* bare anatase TiO2(101), ordered monolayer of the thiol C4H10S (R-SH → RS* + H*, R = butyl, H* on a surface anion), 3.45 molecules per nm², 2 per cell: optB88-vdW on rev-vdW-DF2 geometries (remark: not checked against measurements; protons moved, so the layer isn't quite the equation's product) SAM formation energy per molecule vs the unfunctionalized surface and gas-phase precursor (negative if exothermic) -1.21 eV
* bare W(110), ordered monolayer of the carboxylic acid C13H26O2 (R-COOH → RCOO* + ½ H2, R = dodecyl), 4.04 molecules per nm², 2 per cell: BEEF-vdW on rev-vdW-DF2 geometries (remark: not checked against measurements) SAM formation energy per molecule vs the unfunctionalized surface and gas-phase precursor (negative if exothermic) -2.69 eV, substrate workfunction (WF) before SAM deposition 5.07 eV